First-principles data

1. hexagonal La2O3 [P-3m1], Au on La's site: r²SCAN (remark: the spin is unsure) local moment on the Au atom (charge +3, in its PAW sphere) 0.03 μB